According to rVV10, C16Cl8N2 (space group P-1, no. 2) has an atomic volume of 15.6 A^3/atom.